Simulation summary

LaCd2 (P6/mmm) was studied in DFT-PBE, where its volume equals 27.2 Å³/atom.
tetragonal K₂TaO₃F (I4mm, No. 107) was studied in DFT-r2SCAN, where its magnetic moment equals 0.00 μB/atom.